| crystal | symmetry | theory | bulk modulus [GPa] |
|---|---|---|---|
| InTi5N4 | P63/mmc | r2SCAN meta-GGA | 213 |